Calculated properties

With PBEsol, we obtain for ZrMoO6 (Pmm2) a computed E_gap of 0.00 eV.